Calculations on perovskite KNbO3 ((001) film at -3% biaxial strain, space group P4mm, pseudocubic axes a ≤ b) with PBEsol (remark: not checked against measurements; the cell is polar, so this may be a frozen ferroelectric's response) yield an ionic polarization calculated from formal charges of 37.0 μC/cm².